DFT results

| crystal | case | theory | remark | momentum-transfer cross section (at 100 eV) [Å²] | momentum-transfer cross section (at 300 eV) [Å²] | momentum-transfer cross section (at 1000 eV) [Å²] | momentum-transfer cross section (at 3000 eV) [Å²] |
|---|---|---|---|---|---|---|---|
| Cl–Ta pair (neutral atoms, isolated) | lowest electronic state found, classical scattering, repulsive part of the potential, vs. center-of-mass energy | scalar-relativistic MP2 | not checked against measurements; less sure, as one determinant describes the pair poorly | 4.10 | 2.54 | 1.35 | 0.698 |